First-principles data

Within rVV10, Se4O9 (space group No. 148) ((0001)-plane biaxial strain: -2%) is found to have an energy relative to the unstrained cell of 4.604 meV/atom and a mean in-plane stress, positive in tension of -3.099 GPa. Within PET-OMAD-S (machine-learned potential), face-centered cubic Pt ((111)-plane biaxial strain: +2.25%) is found to have an energy relative to the unstrained cell of 10.96 meV/atom and a mean in-plane stress, positive in tension of 5.210 GPa. Within r²SCAN, Zn2Mg2SeTe3 (space group No. 115) (sheared by +0.75% between the [100] and [001] axes) is found to have an energy relative to the unstrained cell of 0.117 meV/atom and a shear stress of 0.169 GPa. TaRu5Si4 (space group P4/mmm) (+0.75% biaxial strain in the (110) plane) was studied in GGA-PBEsol (remark: doubtful), where its energy relative to the unstrained cell equals 1.938 meV/atom. Within PET-OMat-S (machine-learned potential), NiCo2RuSi8 (space group No. 123) ((001)-plane biaxial strain: +1%) is found to have an energy relative to the unstrained cell of 1.608 meV/atom and a mean in-plane stress, positive in tension of 1.937 GPa. Within BEEF-vdW, ordered MgS0.5Se0.5 (space group No. 166) ((0001)-plane biaxial strain: -3%) is found to have an energy relative to the unstrained cell of 17.40 meV/atom and a mean in-plane stress, positive in tension of -4.984 GPa. Within PET-OMAD-S+D3(BJ) (machine-learned potential), GaBNAs (space group No. 187) ((0001)-plane biaxial strain: +0.5%) is found to have an energy relative to the unstrained cell of 1.218 meV/atom and a mean in-plane stress, positive in tension of 2.550 GPa. PbSe2 (space group No. 140) (uniaxial [100] strain of -1.5%) was studied in PET-OMAD-S (machine-learned potential), where its energy relative to the unstrained cell equals 0.639 meV/atom and its uniaxial stress, positive in tension equals -0.525 GPa. MnFe2Si (space group Fm-3m) (+1.6% biaxial strain in the (110) plane, other dimensions held) was studied in r²SCAN (remark: doubtful), where its energy relative to the unstrained cell equals 36.97 meV/atom and its mean in-plane stress, positive in tension equals 1.355 GPa. TiP2O6F2 (space group No. 164) ((0001) biaxial strain, ε∥ = +1.5%, ε⊥ = 0) was studied in r2SCAN+D3(BJ), where its energy relative to the unstrained cell equals 4.945 meV/atom and its mean in-plane stress, positive in tension equals 4.059 GPa. 3R-InAgO2 (uniaxial [11-20] strain of +1%) was studied in LDA, where its energy relative to the unstrained cell equals 0.580 meV/atom and its uniaxial stress, positive in tension equals 1.298 GPa. Rb2PdAsP (space group P21/m) (-2.4% biaxial strain in the (001) plane) was studied in PET-MAD-S 1.6 (machine-learned potential), where its energy relative to the unstrained cell equals 2.959 meV/atom and its mean in-plane stress, positive in tension equals -0.627 GPa. AlGa3AsSb3 (space group No. 156) (uniaxial [11-20] strain of -3%) was studied in HSE, where its energy relative to the unstrained cell equals 7.577 meV/atom and its uniaxial stress, positive in tension equals -3.004 GPa. Within PET-MAD-S 1.6 (machine-learned potential), LiNbO3-type TiZnO3 (uniaxial [1-100] strain of +1.6%) is found to have an energy relative to the unstrained cell of 1.851 meV/atom and a uniaxial stress, positive in tension of 3.477 GPa. InBiO4 (space group Cmmm) (+0.75% biaxial strain in the (001) plane) was studied in LDA, where its energy relative to the unstrained cell equals 0.879 meV/atom and its mean in-plane stress, positive in tension equals 1.710 GPa. Li2RbCs3P2 (space group No. 6) (uniaxial [100] strain of -1.5%) was studied in PET-OMAD-S (machine-learned potential), where its energy relative to the unstrained cell equals 0.287 meV/atom and its uniaxial stress, positive in tension equals -0.196 GPa. Within r2SCAN+SOC, InLaO3 (space group No. 194) (uniaxial [11-20] strain of -1%) is found to have an energy relative to the unstrained cell of 0.669 meV/atom and a uniaxial stress, positive in tension of -1.364 GPa. InGa2P3 (space group Cmc21) (-1.2% biaxial strain in the (100) plane) was studied in GGA-PBEsol, where its energy relative to the unstrained cell equals 3.235 meV/atom and its mean in-plane stress, positive in tension equals -1.999 GPa. Al2InScN4 (space group No. 115) ((100)-plane biaxial strain: -1.2%) was studied in rSCAN, where its energy relative to the unstrained cell equals 4.101 meV/atom and its mean in-plane stress, positive in tension equals -4.266 GPa. Cu2AgI4 (space group No. 111) ((001)-plane biaxial strain: +1.2%) was studied in r²SCAN, where its energy relative to the unstrained cell equals 0.733 meV/atom and its mean in-plane stress, positive in tension equals 0.307 GPa. Within MACE-MPA-0 (machine-learned potential), ordered Ba0.5Sr0.5O2 (space group No. 65) ((100)-plane biaxial strain: +1%) is found to have an energy relative to the unstrained cell of 1.593 meV/atom and a mean in-plane stress, positive in tension of 1.528 GPa. Within GGA-PBEsol, Na2Ga2OSe3 (space group C2) (-0.5% uniaxial strain along [010]) is found to have an energy relative to the unstrained cell of 0.072 meV/atom and a uniaxial stress, positive in tension of -0.205 GPa. Within GGA-PBEsol, LiLa2AuO2Se2 (space group P-4m2) (+2.4% biaxial strain in the (001) plane, other dimensions held) is found to have an energy relative to the unstrained cell of 12.41 meV/atom and a mean in-plane stress, positive in tension of 4.202 GPa. Within EAM (force field), AlCo3W2 (space group No. 65) ((001) biaxial strain, ε∥ = -3.6%, ε⊥ = 0) is found to have an energy relative to the unstrained cell of 45.08 meV/atom and a mean in-plane stress, positive in tension of -15.94 GPa.